When He_i diffusion in rutile germanium dioxide (P4_2/mnm, No. 136) (path: the lowest for long-range travel along one line, charge 0) is calculated with HSE06 (remark: not checked against measurements), the lowest principal component of the activation elastic dipole tensor, transition state minus the orientation average of the ground state (positive if the crystal expands) is -0.1 eV, the intermediate principal value of the saddle-point elastic dipole tensor relative to the orientation-averaged ground state (positive = expansive) is 0.9 eV and the max. principal value of the migration dipole tensor, transition state minus orientational average of the ground state (> 0 for expansion) is 0.9 eV.